Simulation summary

With DFT (PBEsol), we obtain for an In dopant on a Zn site (site 2 of 2) in Rh3Zn intermetallic (space group R-3m) (1 out of 9) a density of states within about 0.4 eV of the Fermi energy of 1.167 states/eV per atom.